Simulation summary

formula  symmetry  system  observed  functional  remark  result
BaSrPtGe  R3m, no. 160  -  -  r2SCAN  -  ρ_ab (phonon-limited, 300 K) 47.84 μΩ-cm; c-axis electron-phonon resistivity at 300 K 1149 μΩ-cm; electron-phonon coupling constant λ 0.315; mean free path of electrons at 300 K 7.277 nm
CaY3  P-6m2, no. 187  -  -  r2SCAN  doubtful  ρ_ab (phonon-limited, 300 K) 184.3 μΩ-cm; c-axis electron-phonon resistivity at 300 K 424.9 μΩ-cm; electron-phonon coupling constant λ 0.409; mean free path of electrons at 300 K 1.790 nm
PdCu3  I4/mmm  -  -  PBEsol  -  ρ_ab (phonon-limited, 300 K) 2.281 μΩ-cm; c-axis electron-phonon resistivity at 300 K 1.923 μΩ-cm; electron-phonon coupling constant λ 0.098; mean free path of electrons at 300 K 41.38 nm
YMo2Al4  I4/mmm, no. 139  -  -  r2SCAN  -  ρ_ab (phonon-limited, 300 K) 20.76 μΩ-cm; c-axis electron-phonon resistivity at 300 K 30.97 μΩ-cm; electron-phonon coupling constant λ 0.266; mean free path of electrons at 300 K 8.180 nm
δ-AuSn  P63/mmc  -  resistivity 11.1 μΩ cm (298 K)  r2SCAN  -  ρ_ab (phonon-limited, 300 K) 10.77 μΩ-cm; c-axis electron-phonon resistivity at 300 K 14.87 μΩ-cm; electron-phonon coupling constant λ 0.541; mean free path of electrons at 300 K 9.767 nm
Mg2NbAg3  P4/mmm, no. 123  on the lattice of Mg2NbPd3  -  r2SCAN  -  ρ_ab (phonon-limited, 300 K) 6.889 μΩ-cm; c-axis electron-phonon resistivity at 300 K 19.01 μΩ-cm; mean free path of electrons at 300 K 14.50 nm
InRh2Si  P4/mmm, no. 123  on the lattice of MgRh2Si  -  r2SCAN  -  ρ_ab (phonon-limited, 300 K) 16.18 μΩ-cm; c-axis electron-phonon resistivity at 300 K 16.44 μΩ-cm; electron-phonon coupling constant λ 0.420; mean free path of electrons at 300 K 10.02 nm
Hf2ZrVN4  P-6m2, no. 187  -  -  r2SCAN  doubtful  ρ_ab (phonon-limited, 300 K) 152.8 μΩ-cm; c-axis electron-phonon resistivity at 300 K 87.28 μΩ-cm; electron-phonon coupling constant λ 1.589; mean free path of electrons at 300 K 1.508 nm
AlB2-type HfB2  -  -  resistivity 8.8 μΩ cm (hexagonal, 298 K)  PBEsol  -  ρ_ab (phonon-limited, 300 K) 4.437 μΩ-cm; electron-phonon coupling constant λ 0.122; mean free path of electrons at 300 K 48.44 nm
CaVB4  P6/mmm, no. 191  on the lattice of CaNbB4  -  PBEsol  -  ρ_ab (phonon-limited, 300 K) 20.50 μΩ-cm; c-axis electron-phonon resistivity at 300 K 48.98 μΩ-cm; electron-phonon coupling constant λ 0.410; mean free path of electrons at 300 K 5.444 nm
ZrTaC2  P-3m1, no. 164  -  -  PBEsol  -  ρ_ab (phonon-limited, 300 K) 29.86 μΩ-cm; c-axis electron-phonon resistivity at 300 K 29.68 μΩ-cm; electron-phonon coupling constant λ 0.616; mean free path of electrons at 300 K 6.240 nm
Hf4RhIn  P4/mmm, no. 123  -  -  r2SCAN  -  ρ_ab (phonon-limited, 300 K) 24.85 μΩ-cm; c-axis electron-phonon resistivity at 300 K 103.9 μΩ-cm; electron-phonon coupling constant λ 0.410; mean free path of electrons at 300 K 5.503 nm
Nb5MoCN5  P3m1, no. 156  -  -  PBEsol  doubtful  ρ_ab (phonon-limited, 300 K) 18.82 μΩ-cm; c-axis electron-phonon resistivity at 300 K 730.9 μΩ-cm; electron-phonon coupling constant λ 0.181; mean free path of electrons at 300 K 9.463 nm
Ca2La2Ir  P4/mmm  -  -  r2SCAN  -  ρ_ab (phonon-limited, 300 K) 51.17 μΩ-cm; c-axis electron-phonon resistivity at 300 K 56.96 μΩ-cm; electron-phonon coupling constant λ 0.360; mean free path of electrons at 300 K 5.931 nm
ZrSb2  P4/nmm, no. 129  -  -  r2SCAN  -  ρ_ab (phonon-limited, 300 K) 26.59 μΩ-cm; c-axis electron-phonon resistivity at 300 K 168.6 μΩ-cm; electron-phonon coupling constant λ 0.601; mean free path of electrons at 300 K 6.061 nm
Sc3AgGa5  P-62m, no. 189  -  -  PBEsol  -  ρ_ab (phonon-limited, 300 K) 61.84 μΩ-cm; c-axis electron-phonon resistivity at 300 K 55.83 μΩ-cm; electron-phonon coupling constant λ 0.905; mean free path of electrons at 300 K 4.265 nm